Simulation summary

Crystal & Space group & Functional & Result \\
\hline
Mg2HgTe3 & Cc & r2SCAN+rVV10 & energy offset between the first and second valence bands 0.00 eV \\
Ta$_2$P$_3$Se$_8$ & Pbam & r2SCAN+rVV10 & density of states at the Fermi energy including spin-orbit interaction 0.29 per eV per atom \\
Sr3NiGa10 & Pmmm & r2SCAN & Re(ε) at 633 nm 1.8; absorptive part ε$_2$ of the complex permittivity for 633 nm light 20 \\
C$_{12}$H$_{18}$Cl$_2$N$_2$O$_2$ & P-1 & r2SCAN+rVV10 & distance between the nearest hydrogen and oxygen atoms 0.98 Å; distance between the nearest carbon and hydrogen atoms 1.08 Å; distance between the nearest carbon and nitrogen atoms 1.35 Å; distance between the nearest hydrogen and chlorine atoms 2.18 Å \\